First-principles data

[r2SCAN meta-GGA] YAuAl3 (space group I4mm), (101) surface, ending in Y over Al and, on the other side, ending in Al over Al and Au: mean surface energy = 1.45 J/m², mean tensile surface stress averaged over directions = 1.7 N/m